triclinic La4Sc4AsSe10Br (P1, No. 1); r²SCAN; crystal density 5.33 g/cm^3; E_hull (compound itself excluded from the hull) 46 meV per atom; cohesive energy 5.16 eV per atom
rhombohedral AgZrS2 (R-3m, No. 166); r²SCAN; crystal density 5.59 g/cm^3; E_hull (compound itself excluded from the hull) 230 meV per atom; cohesive energy 4.72 eV per atom; DOS at the Fermi level 0.52 per eV per atom
orthorhombic ScNi4Ge (Cccm, No. 66); r²SCAN; crystal density 7.53 g/cm^3; E_hull (compound itself excluded from the hull) 24 meV per atom; cohesive energy 4.85 eV per atom; DOS at the Fermi level 0.75 per eV per atom
RbTi2W5Bi (P4/nmm); r2SCAN+rVV10; crystal density 11.24 g/cm^3; E_hull (compound itself excluded from the hull) 89 meV per atom; cohesive energy 6.22 eV per atom; DOS at the Fermi level 0.62 per eV per atom